When GaAlB2N4 [Pm] (+3% biaxial strain in the (010) plane) is calculated with r²SCAN, the strain energy Es is 30.08 meV atom⁻¹ and the mean in-plane stress (negative in compression) is 19.01 GPa.

When Mo2BSi [P63/mmc] is calculated with r²SCAN+SOC, the DOS near EF (about ±0.2 eV) is 0.435 states/eV per atom.